First-principles data

Y-Pd-Ag compound YPdAg4 [F-43m, no. 216], on the lattice of CaPdAg4 by PBEsol -> phonon-limited resistivity at 300 K 29.0 μΩ cm
titanium niobium aluminum carbide TiNbAlC [P-3m1, no. 164] by PBEsol -> phonon-limited resistivity at 300 K 19.9 μΩ cm; vs observed: TiNbAlC (P63/mmc): resistivity 78 μΩ cm (300 K)
Ru3PtAl4 [Pmmm], on the lattice of Ru3NiAl4 by PBEsol -> phonon-limited resistivity at 300 K 9.1 μΩ cm
V3WSi2C2 [P3m1] by PBEsol -> phonon-limited resistivity at 300 K 36.4 μΩ cm
LaZnAl [Ima2] by r2SCAN (remark: doubtful) -> phonon-limited resistivity at 300 K 65.3 μΩ cm
Mg-Ni-Al compound MgNi2Al [Fm-3m, no. 225] by PBEsol -> phonon-limited resistivity at 300 K 4.7 μΩ cm
Y-Rh-In compound Y3Rh2In [P4/mmm, no. 123] by PBEsol -> phonon-limited resistivity at 300 K 21.0 μΩ cm
Ta2MoAsP2 [Amm2] by r2SCAN -> phonon-limited resistivity at 300 K 24.2 μΩ cm
Rh-Pt compound Rh7Pt [Fm-3m, no. 225] by PBEsol -> phonon-limited resistivity at 300 K 5.5 μΩ cm
W-Rh compound WRh2 [Immm, no. 71] by r2SCAN -> phonon-limited resistivity at 300 K 19.5 μΩ cm
ordered CaGe0.5Si0.5 [Amm2, no. 38] by r2SCAN -> phonon-limited resistivity at 300 K 38.5 μΩ cm
Ta-Sn compound TaSn [P6/mmm, no. 191] by r2SCAN -> phonon-limited resistivity at 300 K 33.5 μΩ cm
BaLaZn2Ge2 [P-3m1], on the lattice of BaLaZn2Si2 by r2SCAN -> phonon-limited resistivity at 300 K 104.2 μΩ cm
calcium iridium boride CaIr2B2 [Fddd, no. 70], on the lattice of SrIr2B2 by r2SCAN -> phonon-limited resistivity at 300 K 34.4 μΩ cm
ordered Zr1.5Ti1.5C2 [C2, no. 5] by PBEsol -> phonon-limited resistivity at 300 K 72.7 μΩ cm
Co-Ni-Ir-Al compound CoNi2IrAl4 [Pmmm, no. 47] by r2SCAN -> phonon-limited resistivity at 300 K 11.7 μΩ cm